Within r2SCAN+U, Ca3Cr2LaO12Ti2 (space group No. 6) is found to have a maximum on-site magnetic moment of 2.04 μB, a saturation magnetisation μ_0M_s of 0.00 T and an E(lowest non-FM order) − E(FM) of -5 meV per magnetic atom.
CrFeMgO4 (space group No. 74) was studied in derived from the RPA on the spins' coupling (on r2SCAN+U's orbitals), where its ΔE_RPA = E(FM) − E(lowest antiparallel order) equals 33 meV per magnetic atom.
Within r2SCAN, Cu9Mn3Sb7Sc2 (space group No. 174) (remark: the magnetic order is undecided) is found to have a maximum on-site magnetic moment of 4.20 μB, a saturation magnetisation μ_0M_s of 0.00 T, a magnitude of the spin polarisation P at the Fermi energy of 0.00 % and an E(lowest non-FM order) − E(FM) of -103 meV per magnetic atom.
Within r2SCAN, AlIr2O6(10-10) surface (space group No. 150) is found to have an electron work function of 6.21 eV.
Within G0W0@HSE06 with spin-orbit coupling, BiO2 (space group No. 15) is found to have a signed inversion gap at the G0W0 level (negative when bands are inverted) of 3.46 eV and a G0W0 class margin of 3.46 eV.
Within r2SCAN+DMFT at 600 K with a fixed double counting, paramagnetic, Co9Ga4Nd (space group No. 140) (remark: 4f levels left out; 4f moments left out) is found to have a band gap of the paramagnetic state from DMFT of 0.0 eV, a largest equal-time local moment ⟨m_z²⟩^(1/2) from dynamical mean-field theory (DMFT) of 1.52 μB and a largest persistent on-site moment along one axis in the paramagnetic DMFT solution of 0.52 μB.
Within PBEsol+DMFT at 600 K with a fixed double counting, NiPt8 (space group No. 139) is found to have a magnetic-ion share of the DMFT DOS at the gap edge where that share is smaller (0 if gapless or if a wide band sets the gap) of 0.00 %.
AgCdGaTe3(110) surface (space group No. 122) was studied in r2SCAN+rVV10, where its valence band maximum below the vacuum level equals 5.43 eV.
When CLiN (Pnma) is measured, the formation enthalpy is -121 kJ/mol, or -0.418 eV/atom. Within r2SCAN, CLiN (space group No. 62) is found to have an E_form of -0.33 eV atom⁻¹.
Within r2SCAN, BLaPt4 (space group No. 191) is found to have a magnetic moment per atom of 0.00 μB/atom.
Within r2SCAN, AgAu2Ba2(112) surface (space group No. 12) is found to have a surface formation energy of 0.49 J/m^2.
CCr2Ga (space group No. 194) was studied in r2SCAN, where its maximum on-site magnetic moment equals 1.84 μB, its saturation magnetisation μ_0M_s equals 0.00 T, its magnitude of the spin polarisation P at the Fermi energy equals 0.00 % and its E(lowest non-FM order) − E(FM) equals -102 meV per magnetic atom.
In the lab, MnO2 (P42/mnm) shows a formation enthalpy of -124.2 kcal/mol, or -1.795 eV/atom (pyrolusite, 298 K). Within r2SCAN, beta-MnO2 is found to have an E_form of -2.01 eV atom⁻¹.
Ca2F2O2 (space group No. 164) was studied in AFQMC on the volume (with the RPA's size correction), where its volume from auxiliary-field quantum Monte Carlo equals 13.83 A^3/atom, its auxiliary-field quantum Monte Carlo correction to the volume equals 2.5 % and its B_AFQMC equals 83.5 GPa.
Within r2SCAN, AlCaN3Si (space group No. 9) is found to have a V/N of 11.7 A^3/atom.
Within HSE06, Bi2MnO6Sc (space group No. 15) (remark: with spin-orbit coupling) is found to have an energy above the convex hull of competing phases of 56 meV/atom.